Simulation summary

crystal; space group; case; functional; remark; result; experimental value
IrSnF6; R-3; on the lattice of PbIrF6; GGA-PBEsol; -; lowest optical phonon at the zone centre (negative if imaginary) 81.75 cm⁻¹; -
Ga3GdO6; R3; +2.4% uniaxial strain along [0001]; r²SCAN; -; lowest optical phonon at the zone centre (negative if imaginary) 126.2 cm⁻¹; -
AgCsF5; C2/m; -; r²SCAN; -; lowest optical phonon at the zone centre (negative if imaginary) 53.05 cm⁻¹; -
GaInS2; I4/mcm; -; DFT-LDA; doubtful; lowest optical phonon at the zone centre (negative if imaginary) -58.77 cm⁻¹; -
ZrBaO3; P63/mmc; -; r²SCAN; -; "lowest optical phonon at the zone centre (negative if imaginary) -84.38 cm⁻¹; mean electronic relative permittivity 4.293; long-wavelength refractive index (mean over directions) 2.072; birefringence (extraordinary less ordinary index) 0.007"; ZrBaO3 (Pm-3m): electronic permittivity 4
NiMoGe; P-6m2; -; GGA-PBEsol; -; lowest optical phonon at the zone centre (negative if imaginary) 98.95 cm⁻¹; -
In3GaAs3Sb; R3m; -; r²SCAN; -; lowest optical phonon at the zone centre (negative if imaginary) 35.37 cm⁻¹; -
CuRu2Sc3; P4/mmm; -; GGA-PBEsol; -; "lowest optical phonon at the zone centre (negative if imaginary) 95.98 cm⁻¹; resistivity from phonons at 300 K (in the basal plane) 10.91 μΩ cm; resistivity from phonons at 300 K (along c) 7.953 μΩ cm; electron-phonon coupling constant λ 0.217; electrons' mean free path at 300 K 13.47 nm"; -
zinc-blende GaN; F-43m; -1.2% biaxial strain in the (110) plane; r²SCAN; -; "lowest optical phonon at the zone centre (negative if imaginary) 555.4 cm⁻¹; mean electronic relative permittivity 5.430; long-wavelength refractive index (mean over directions) 2.330"; "unstrained GaN (zinc blende, F-43m): electronic permittivity 5.35 (single crystal, 300 K); unstrained GaN (zincblende, F-43m): refractive index 2.5 (at 413 nm)"
CoFe2Ge; P4/mmm; -0.5% biaxial strain in the (100) plane; r²SCAN; -; lowest optical phonon at the zone centre (negative if imaginary) 164.3 cm⁻¹; -
In3Se2S2; C2/m; -4.5% biaxial strain in the (001) plane, other dimensions held; PET-OMat-S (machine-learned potential); -; lowest optical phonon at the zone centre (negative if imaginary) 51.67 cm⁻¹; -
ZrKPO5; C2/c; -; GGA-PBEsol; -; "lowest optical phonon at the zone centre (negative if imaginary) 38.28 cm⁻¹; mean electronic relative permittivity 3.485; long-wavelength refractive index (mean over directions) 1.867"; -
AuPd4; Immm; +0.5% biaxial strain in the (010) plane; r²SCAN; -; lowest optical phonon at the zone centre (negative if imaginary) 62.95 cm⁻¹; -
Zn2Pd; Fm-3m; on the lattice of PdAl2; HSE; -; lowest optical phonon at the zone centre (negative if imaginary) 154.2 cm⁻¹; -
HfZn3; P4/mmm; -; HSE; -; lowest optical phonon at the zone centre (negative if imaginary) 102.9 cm⁻¹; -
CaCuF6; R-3; +0.8% biaxial strain in the (0001) plane; r²SCAN; -; lowest optical phonon at the zone centre (negative if imaginary) -368.9 cm⁻¹; -